Relaxed structures from a DFT study of NH2NH adsorbed on Rh(211) precovered with 1.7 acac per nm²

They can include metastable forms and reference structures, such as a clean host or a free molecule. Learned potentials proposed many of the starting structures, and made any amorphous part.

A slab (C15H24N2O6Rh120), relaxed in rev-vdW-DF2 with the first 60 atoms held:
167
Lattice="13.4753 0 0 -2.6951 13.2031 0 0 0 25" pbc="T T F"
Rh 6.738 0 6
Rh -0.27 1.32 6
Rh 6.199 2.641 6
Rh -0.808 3.961 6
Rh 5.66 5.281 6
Rh -1.347 6.601 6
Rh 5.121 7.922 6
Rh -1.887 9.242 6
Rh 4.582 10.562 6
Rh -2.426 11.883 6
Rh 2.156 0.44 6.778
Rh 8.624 1.76 6.778
Rh 1.617 3.081 6.778
Rh 8.085 4.401 6.778
Rh 1.078 5.721 6.778
Rh 7.546 7.042 6.778
Rh 0.539 8.362 6.778
Rh 7.007 9.682 6.778
Rh 0 11.002 6.778
Rh 6.468 12.323 6.778
Rh 11.05 0.88 7.556
Rh 4.043 2.2 7.556
Rh 10.511 3.521 7.556
Rh 3.504 4.841 7.556
Rh 9.972 6.161 7.556
Rh 2.965 7.482 7.556
Rh 9.433 8.802 7.556
Rh 2.426 10.122 7.556
Rh 8.894 11.443 7.556
Rh 1.887 12.763 7.556
Rh 0 0 8.334
Rh 6.468 1.32 8.334
Rh -0.539 2.641 8.334
Rh 5.929 3.961 8.334
Rh -1.078 5.281 8.334
Rh 5.39 6.601 8.334
Rh -1.617 7.922 8.334
Rh 4.851 9.242 8.334
Rh -2.156 10.562 8.334
Rh 4.312 11.883 8.334
Rh 8.894 0.44 9.112
Rh 1.887 1.76 9.112
Rh 8.355 3.081 9.112
Rh 1.347 4.401 9.112
Rh 7.816 5.721 9.112
Rh 0.808 7.042 9.112
Rh 7.277 8.362 9.112
Rh 0.27 9.682 9.112
Rh 6.738 11.002 9.112
Rh -0.269 12.323 9.112
Rh 4.312 0.88 9.89
Rh 10.78 2.2 9.89
Rh 3.773 3.521 9.89
Rh 10.241 4.841 9.89
Rh 3.234 6.161 9.89
Rh 9.702 7.482 9.89
Rh 2.695 8.802 9.89
Rh 9.163 10.122 9.89
Rh 2.156 11.443 9.89
Rh 8.624 12.763 9.89
Rh 6.722 0.001 10.641
Rh 12.651 3.955 10.644
Rh 5.637 5.272 10.646
Rh 12.111 6.599 10.646
Rh 5.094 7.926 10.637
Rh 4.569 10.562 10.647
Rh 13.177 1.314 10.653
Rh 6.162 2.658 10.687
Rh 11.565 9.238 10.654
Rh 11.03 11.874 10.651
Rh 2.122 0.426 11.4
Rh 8.595 1.756 11.397
Rh 1.588 3.069 11.408
Rh 8.045 4.399 11.41
Rh 1.07 5.718 11.397
Rh 7.519 7.046 11.391
Rh 0.518 8.351 11.402
Rh 6.98 9.689 11.429
Rh -0.023 10.993 11.398
Rh 6.457 12.314 11.416
Rh 11.053 0.897 12.236
Rh 4.031 2.151 12.21
Rh 10.515 3.53 12.179
Rh 3.506 4.845 12.173
Rh 9.979 6.173 12.202
Rh 2.975 7.507 12.229
Rh 9.44 8.79 12.241
Rh 2.428 10.123 12.179
Rh 8.889 11.435 12.201
Rh 1.891 12.749 12.189
Rh 6.47 1.328 13.009
Rh 12.931 2.642 13.028
Rh -1.045 5.301 12.989
Rh 5.397 6.629 12.95
Rh -1.603 7.927 13.003
Rh 4.844 9.256 13.026
Rh -2.132 10.56 13.039
Rh 4.331 11.903 12.987
Rh 10.761 13.181 13.005
Rh 5.954 3.999 13.235
Rh 8.891 0.463 13.69
Rh 1.847 1.725 13.701
Rh 8.357 3.072 13.685
Rh 1.307 4.401 13.695
Rh 7.827 5.756 13.681
Rh 0.851 7.027 13.702
Rh 7.263 8.34 13.693
Rh 0.252 9.665 13.689
Rh -0.293 12.32 13.688
Rh 6.718 11.012 13.768
Rh 3.593 3.457 14.421
Rh 10.269 4.839 14.435
Rh 2.178 11.435 14.441
Rh 8.626 12.774 14.447
Rh 4.261 0.831 14.479
Rh 10.738 2.225 14.504
Rh 3.274 6.138 14.484
Rh 9.709 7.456 14.492
Rh 2.652 8.802 14.514
Rh 9.141 10.113 14.478
N 5.3 4.179 15.21
H 5.784 6.142 15.549
N 4.977 5.509 15.709
H 5.795 3.63 15.926
O 6.324 10.777 15.876
H 7.895 0.704 16.041
H -0.474 6.893 16.212
H 4.247 11.172 16.208
H -1.486 8.362 16.338
C 3.263 11.651 16.265
O 5.044 0.687 16.43
O 10.473 2.776 16.437
H 12.089 4.737 16.407
C 11.05 5.083 16.398
O 2.47 9.413 16.443
H -2.186 12.02 16.398
O 8.663 12.503 16.437
C 10.051 4.039 16.496
C 10.875 6.521 16.491
C 7.091 9.944 16.458
C 2.166 10.713 16.496
C 9.256 11.334 16.532
H 7.975 3.552 16.627
O 9.723 7.12 16.584
C 8.528 10.082 16.556
C 3.321 13.066 16.562
H 4.747 5.46 16.711
C -1.351 7.338 16.71
H 5.488 8.53 16.678
H 0.072 10.49 16.867
C 7.344 0.42 16.971
H 8.351 5.279 17.004
H 9.042 9.247 17.041
H 11.126 10.351 17.031
C 10.681 11.353 17.027
C 8.687 4.24 17.108
H 7.121 7.91 17.191
C 6.444 8.777 17.161
H 0.698 12.133 17.221
C 0.923 11.06 17.268
H 5.28 12.897 17.497
H 7.212 1.336 17.562
H -1.144 7.377 17.795
H 10.69 11.757 18.054
H 8.742 3.979 18.18
H 6.233 9.072 18.205
H 1.064 10.762 18.322

A slab (C15H24N2O6Rh120), relaxed in rev-vdW-DF2 with the first 60 atoms held:
167
Lattice="13.4753 0 0 -2.6951 13.2031 0 0 0 25" pbc="T T F"
Rh 6.738 0 6
Rh -0.27 1.32 6
Rh 6.199 2.641 6
Rh -0.808 3.961 6
Rh 5.66 5.281 6
Rh -1.347 6.601 6
Rh 5.121 7.922 6
Rh -1.887 9.242 6
Rh 4.582 10.562 6
Rh -2.426 11.883 6
Rh 2.156 0.44 6.778
Rh 8.624 1.76 6.778
Rh 1.617 3.081 6.778
Rh 8.085 4.401 6.778
Rh 1.078 5.721 6.778
Rh 7.546 7.042 6.778
Rh 0.539 8.362 6.778
Rh 7.007 9.682 6.778
Rh 0 11.002 6.778
Rh 6.468 12.323 6.778
Rh 11.05 0.88 7.556
Rh 4.043 2.2 7.556
Rh 10.511 3.521 7.556
Rh 3.504 4.841 7.556
Rh 9.972 6.161 7.556
Rh 2.965 7.482 7.556
Rh 9.433 8.802 7.556
Rh 2.426 10.122 7.556
Rh 8.894 11.443 7.556
Rh 1.887 12.763 7.556
Rh 0 0 8.334
Rh 6.468 1.32 8.334
Rh -0.539 2.641 8.334
Rh 5.929 3.961 8.334
Rh -1.078 5.281 8.334
Rh 5.39 6.601 8.334
Rh -1.617 7.922 8.334
Rh 4.851 9.242 8.334
Rh -2.156 10.562 8.334
Rh 4.312 11.883 8.334
Rh 8.894 0.44 9.112
Rh 1.887 1.76 9.112
Rh 8.355 3.081 9.112
Rh 1.347 4.401 9.112
Rh 7.816 5.721 9.112
Rh 0.808 7.042 9.112
Rh 7.277 8.362 9.112
Rh 0.27 9.682 9.112
Rh 6.738 11.002 9.112
Rh -0.269 12.323 9.112
Rh 4.312 0.88 9.89
Rh 10.78 2.2 9.89
Rh 3.773 3.521 9.89
Rh 10.241 4.841 9.89
Rh 3.234 6.161 9.89
Rh 9.702 7.482 9.89
Rh 2.695 8.802 9.89
Rh 9.163 10.122 9.89
Rh 2.156 11.443 9.89
Rh 8.624 12.763 9.89
Rh 13.191 1.319 10.644
Rh 5.648 5.278 10.645
Rh 11.038 11.879 10.647
Rh 6.173 2.636 10.655
Rh 12.647 3.964 10.66
Rh 12.111 6.596 10.654
Rh 5.107 7.913 10.653
Rh 11.569 9.237 10.654
Rh 4.558 10.559 10.656
Rh 4.023 13.199 10.653
Rh 2.145 0.43 11.413
Rh 8.585 1.77 11.428
Rh 1.602 3.076 11.391
Rh 8.054 4.392 11.417
Rh 1.065 5.723 11.387
Rh 7.537 7.022 11.439
Rh 0.513 8.361 11.397
Rh 6.981 9.677 11.393
Rh -0.028 11.003 11.431
Rh 6.445 12.325 11.391
Rh 11.043 0.893 12.192
Rh 4.044 2.209 12.235
Rh 10.523 3.494 12.219
Rh 3.507 4.848 12.181
Rh 9.973 6.161 12.177
Rh 2.96 7.489 12.212
Rh 9.434 8.838 12.209
Rh 2.43 10.108 12.249
Rh 8.898 11.452 12.172
Rh 1.881 12.751 12.202
Rh 0.018 0.014 12.987
Rh 6.457 1.31 13.016
Rh -0.523 2.639 13.015
Rh 5.893 3.965 13.006
Rh 5.429 6.609 13.002
Rh 11.857 7.911 13.037
Rh 4.861 9.242 13.011
Rh 11.309 10.564 13.023
Rh 4.325 11.877 13.032
Rh 12.387 5.27 13.055
Rh 8.864 0.424 13.683
Rh 1.883 1.784 13.683
Rh 8.323 3.038 13.74
Rh 1.313 4.402 13.672
Rh 0.769 7.027 13.687
Rh 7.29 8.386 13.699
Rh 0.242 9.64 13.686
Rh 6.713 10.993 13.68
Rh 7.798 5.735 13.8
Rh -0.296 12.335 13.759
Rh 10.188 4.891 14.446
Rh 3.247 6.151 14.435
Rh 9.701 7.524 14.418
Rh 8.607 12.756 14.409
Rh 4.314 0.881 14.451
Rh 10.802 2.159 14.484
Rh 3.716 3.537 14.501
Rh 2.685 8.765 14.49
Rh 9.125 10.14 14.525
Rh 2.089 11.423 14.494
N 8.439 4.92 15.619
N 7.965 3.562 15.763
O -0.824 12.114 15.816
H 6.969 3.52 16.022
H 5.981 8.213 16.2
C 12.063 0.041 16.329
H 0.246 2.193 16.337
H 4.965 9.678 16.294
H 10.449 13.059 16.303
O 4.388 0.527 16.424
H 8.563 3.019 16.405
O 3.534 4.09 16.443
H 5.089 6.079 16.382
C 4.043 6.405 16.391
O 9.135 10.865 16.429
C 11.683 1.456 16.466
O 10.439 1.871 16.537
C 3.07 5.34 16.503
H 8.372 5.444 16.501
C 3.854 7.841 16.48
C -0.118 11.349 16.529
C 1.338 11.317 16.514
C 8.54 12.065 16.493
C 2.178 12.506 16.515
H 4.269 12.99 16.463
H 0.985 4.847 16.6
O 2.701 8.432 16.58
H 12.481 3.445 16.681
C 5.103 8.663 16.689
H 6.541 11.321 16.68
C 12.783 2.407 16.874
H 1.358 6.55 17.038
H 1.775 10.452 17.022
C 1.702 5.511 17.105
H 3.919 11.371 17.147
C 7.184 12.083 17.142
C 3.571 12.409 17.086
H 6.712 13.07 17.062
H -0.542 9.37 17.177
H -1.917 10.512 17.353
C -0.83 10.4 17.451
H 5.305 8.728 17.774
H 12.979 2.288 17.955
H 3.569 12.849 18.099
H 1.75 5.211 18.167
H 7.303 11.825 18.21
H -0.509 10.554 18.493

A slab (C15H24N2O6Rh120), relaxed in rev-vdW-DF2 with the first 60 atoms held:
167
Lattice="13.4753 0 0 -2.6951 13.2031 0 0 0 25" pbc="T T F"
Rh 6.738 0 6
Rh -0.27 1.32 6
Rh 6.199 2.641 6
Rh -0.808 3.961 6
Rh 5.66 5.281 6
Rh -1.347 6.601 6
Rh 5.121 7.922 6
Rh -1.887 9.242 6
Rh 4.582 10.562 6
Rh -2.426 11.883 6
Rh 2.156 0.44 6.778
Rh 8.624 1.76 6.778
Rh 1.617 3.081 6.778
Rh 8.085 4.401 6.778
Rh 1.078 5.721 6.778
Rh 7.546 7.042 6.778
Rh 0.539 8.362 6.778
Rh 7.007 9.682 6.778
Rh 0 11.002 6.778
Rh 6.468 12.323 6.778
Rh 11.05 0.88 7.556
Rh 4.043 2.2 7.556
Rh 10.511 3.521 7.556
Rh 3.504 4.841 7.556
Rh 9.972 6.161 7.556
Rh 2.965 7.482 7.556
Rh 9.433 8.802 7.556
Rh 2.426 10.122 7.556
Rh 8.894 11.443 7.556
Rh 1.887 12.763 7.556
Rh 0 0 8.334
Rh 6.468 1.32 8.334
Rh -0.539 2.641 8.334
Rh 5.929 3.961 8.334
Rh -1.078 5.281 8.334
Rh 5.39 6.601 8.334
Rh -1.617 7.922 8.334
Rh 4.851 9.242 8.334
Rh -2.156 10.562 8.334
Rh 4.312 11.883 8.334
Rh 8.894 0.44 9.112
Rh 1.887 1.76 9.112
Rh 8.355 3.081 9.112
Rh 1.347 4.401 9.112
Rh 7.816 5.721 9.112
Rh 0.808 7.042 9.112
Rh 7.277 8.362 9.112
Rh 0.27 9.682 9.112
Rh 6.738 11.002 9.112
Rh -0.269 12.323 9.112
Rh 4.312 0.88 9.89
Rh 10.78 2.2 9.89
Rh 3.773 3.521 9.89
Rh 10.241 4.841 9.89
Rh 3.234 6.161 9.89
Rh 9.702 7.482 9.89
Rh 2.695 8.802 9.89
Rh 9.163 10.122 9.89
Rh 2.156 11.443 9.89
Rh 8.624 12.763 9.89
Rh 12.652 3.957 10.645
Rh 5.639 5.278 10.646
Rh 12.108 6.6 10.647
Rh 4.568 10.557 10.646
Rh 4.024 13.199 10.645
Rh 13.179 1.316 10.655
Rh 6.173 2.637 10.651
Rh 5.096 7.919 10.655
Rh 11.564 9.241 10.657
Rh 11.031 11.877 10.653
Rh 2.126 0.437 11.405
Rh 8.604 1.753 11.394
Rh 1.589 3.068 11.41
Rh 8.059 4.4 11.393
Rh 1.064 5.723 11.398
Rh 7.517 7.043 11.398
Rh 0.515 8.357 11.398
Rh 6.981 9.684 11.431
Rh -0.019 11.001 11.396
Rh 6.457 12.311 11.413
Rh 11.052 0.892 12.235
Rh 4.046 2.183 12.247
Rh 10.514 3.528 12.181
Rh 3.506 4.84 12.18
Rh 9.97 6.169 12.208
Rh 2.971 7.501 12.232
Rh 9.439 8.791 12.246
Rh 2.431 10.121 12.181
Rh 8.894 11.436 12.203
Rh 1.879 12.775 12.205
Rh 13.473 0.002 13.023
Rh 6.478 1.318 13.01
Rh 12.923 2.644 13.037
Rh 5.938 3.957 13.025
Rh -1.048 5.295 12.998
Rh 5.385 6.598 13.021
Rh -1.609 7.924 13.012
Rh 4.844 9.243 13.022
Rh -2.136 10.568 13.037
Rh 4.331 11.895 12.985
Rh 8.887 0.46 13.682
Rh 1.866 1.762 13.705
Rh 8.326 3.082 13.672
Rh 1.305 4.393 13.692
Rh 7.786 5.716 13.686
Rh 0.82 7.046 13.701
Rh 7.252 8.322 13.69
Rh 0.248 9.675 13.682
Rh -0.295 12.325 13.692
Rh 6.715 11.013 13.763
Rh 10.249 4.833 14.435
Rh 2.159 11.428 14.426
Rh 8.62 12.767 14.449
Rh 4.307 0.861 14.495
Rh 10.723 2.22 14.501
Rh 3.726 3.529 14.466
Rh 3.192 6.119 14.482
Rh 9.685 7.446 14.488
Rh 2.66 8.799 14.511
Rh 9.111 10.105 14.486
O 6.219 10.772 15.834
H 5.768 5.279 15.904
N 3.822 4.896 15.996
H 7.461 0.63 16.159
H -0.473 6.785 16.231
H -1.454 8.278 16.313
H 4.062 11.519 16.308
C 2.997 11.777 16.345
O 10.379 2.743 16.427
H 12.037 4.662 16.431
C 11.006 5.032 16.415
O 2.615 9.426 16.446
O 8.674 12.429 16.423
C 5.404 0.001 16.483
C 9.982 4.011 16.503
C 10.864 6.471 16.5
C 6.945 9.997 16.52
C 8.398 10.011 16.521
C 2.093 10.657 16.509
C 9.2 11.225 16.515
H -2.209 11.808 16.463
O 4.209 0.502 16.564
H 6.313 1.944 16.608
H 7.87 3.633 16.568
N 5.063 5.136 16.641
O 9.73 7.103 16.576
H 3.118 4.741 16.726
C -1.343 7.261 16.711
H 0.051 10.042 16.691
C 6.584 0.894 16.774
H 8.862 9.159 17.027
C 8.619 4.24 17.096
H 8.34 5.3 17.057
H 10.997 10.143 17.078
C 10.604 11.168 17.064
H 0.333 11.776 17.085
H 5 5.997 17.201
H 5.19 8.934 17.16
C 0.74 10.761 17.157
H 6.751 8.028 17.336
C 6.254 9.008 17.42
H 6.874 0.763 17.832
H -1.146 7.324 17.797
H 8.638 3.907 18.149
H 10.596 11.566 18.094
H 0.843 10.488 18.223
H 6.357 9.33 18.47

A slab (C15H24N2O6Rh120), relaxed in rev-vdW-DF2 with the first 60 atoms held:
167
Lattice="13.4753 0 0 -2.6951 13.2031 0 0 0 25" pbc="T T F"
Rh 6.738 0 6
Rh -0.27 1.32 6
Rh 6.199 2.641 6
Rh -0.808 3.961 6
Rh 5.66 5.281 6
Rh -1.347 6.601 6
Rh 5.121 7.922 6
Rh -1.887 9.242 6
Rh 4.582 10.562 6
Rh -2.426 11.883 6
Rh 2.156 0.44 6.778
Rh 8.624 1.76 6.778
Rh 1.617 3.081 6.778
Rh 8.085 4.401 6.778
Rh 1.078 5.721 6.778
Rh 7.546 7.042 6.778
Rh 0.539 8.362 6.778
Rh 7.007 9.682 6.778
Rh 0 11.002 6.778
Rh 6.468 12.323 6.778
Rh 11.05 0.88 7.556
Rh 4.043 2.2 7.556
Rh 10.511 3.521 7.556
Rh 3.504 4.841 7.556
Rh 9.972 6.161 7.556
Rh 2.965 7.482 7.556
Rh 9.433 8.802 7.556
Rh 2.426 10.122 7.556
Rh 8.894 11.443 7.556
Rh 1.887 12.763 7.556
Rh 0 0 8.334
Rh 6.468 1.32 8.334
Rh -0.539 2.641 8.334
Rh 5.929 3.961 8.334
Rh -1.078 5.281 8.334
Rh 5.39 6.601 8.334
Rh -1.617 7.922 8.334
Rh 4.851 9.242 8.334
Rh -2.156 10.562 8.334
Rh 4.312 11.883 8.334
Rh 8.894 0.44 9.112
Rh 1.887 1.76 9.112
Rh 8.355 3.081 9.112
Rh 1.347 4.401 9.112
Rh 7.816 5.721 9.112
Rh 0.808 7.042 9.112
Rh 7.277 8.362 9.112
Rh 0.27 9.682 9.112
Rh 6.738 11.002 9.112
Rh -0.269 12.323 9.112
Rh 4.312 0.88 9.89
Rh 10.78 2.2 9.89
Rh 3.773 3.521 9.89
Rh 10.241 4.841 9.89
Rh 3.234 6.161 9.89
Rh 9.702 7.482 9.89
Rh 2.695 8.802 9.89
Rh 9.163 10.122 9.89
Rh 2.156 11.443 9.89
Rh 8.624 12.763 9.89
Rh 12.655 3.957 10.648
Rh 4.568 10.558 10.645
Rh 4.025 13.2 10.645
Rh 13.179 1.317 10.657
Rh 6.173 2.641 10.657
Rh 5.644 5.277 10.651
Rh 12.113 6.594 10.652
Rh 5.098 7.917 10.658
Rh 11.564 9.239 10.656
Rh 11.028 11.876 10.652
Rh 2.126 0.437 11.396
Rh 8.603 1.754 11.393
Rh 1.587 3.078 11.422
Rh 8.068 4.402 11.388
Rh 1.071 5.702 11.431
Rh 7.524 7.044 11.396
Rh 0.519 8.354 11.391
Rh 6.98 9.684 11.43
Rh -0.023 10.999 11.392
Rh 6.459 12.312 11.414
Rh 11.054 0.894 12.237
Rh 4.046 2.174 12.229
Rh 10.516 3.527 12.181
Rh 3.516 4.838 12.17
Rh 9.969 6.17 12.21
Rh 2.969 7.5 12.232
Rh 9.436 8.789 12.249
Rh 2.429 10.128 12.181
Rh 8.888 11.433 12.204
Rh 1.882 12.761 12.205
Rh 6.472 1.32 13.011
Rh 12.921 2.641 13.034
Rh -1.041 5.287 13.004
Rh 5.39 6.594 13.022
Rh -1.61 7.924 13.01
Rh 4.84 9.243 13.02
Rh -2.143 10.566 13.038
Rh 4.333 11.896 12.986
Rh 10.775 13.195 13.021
Rh 5.921 3.954 13.051
Rh 8.886 0.464 13.681
Rh 1.866 1.719 13.678
Rh 8.319 3.082 13.669
Rh 7.777 5.712 13.685
Rh 0.801 7.069 13.685
Rh 7.251 8.325 13.689
Rh 0.243 9.683 13.676
Rh -0.296 12.319 13.689
Rh 1.327 4.406 13.8
Rh 6.71 11.013 13.762
Rh 3.704 3.513 14.447
Rh 10.241 4.831 14.429
Rh 2.166 11.429 14.434
Rh 8.624 12.772 14.446
Rh 4.309 0.848 14.493
Rh 10.716 2.221 14.508
Rh 3.232 6.201 14.452
Rh 9.694 7.446 14.491
Rh 2.646 8.817 14.503
Rh 9.117 10.107 14.485
N 2.137 4.084 15.699
O 6.229 10.783 15.84
H -0.588 6.967 16.105
H 7.584 0.362 16.157
N 2.495 5.361 16.282
O 10.439 2.774 16.437
H 1.705 3.448 16.382
H 12.027 4.75 16.413
C 10.984 5.085 16.401
H -1.607 8.392 16.43
C 6.978 9.943 16.432
H 4.038 11.359 16.355
C 2.99 11.679 16.379
O 8.588 12.483 16.433
H 6.53 1.79 16.451
C 9.997 4.03 16.497
C 10.795 6.523 16.484
O 2.468 9.358 16.456
C 8.42 10.059 16.534
C 2.018 10.616 16.513
C 9.161 11.305 16.545
H -2.267 11.957 16.481
C 2.784 13.117 16.488
O 4.32 0.494 16.57
H 7.9 3.582 16.552
H 1.672 5.87 16.632
O 9.64 7.114 16.581
H -0.063 10.133 16.63
C 6.717 0.743 16.722
C -1.432 7.345 16.708
H 5.348 8.56 16.661
H 3.189 5.245 17.031
H 8.303 5.267 17.026
H 8.915 9.216 17.025
C 8.623 4.22 17.081
H 6.966 7.901 17.139
C 6.314 8.787 17.133
H 10.995 10.301 17.133
C 0.659 10.794 17.13
C 10.566 11.309 17.095
H 0.318 11.835 17.067
H 6.975 0.692 17.795
H -1.155 7.297 17.777
H 8.648 3.899 18.138
H 10.541 11.728 18.116
H 6.13 9.074 18.184
H 0.715 10.494 18.192
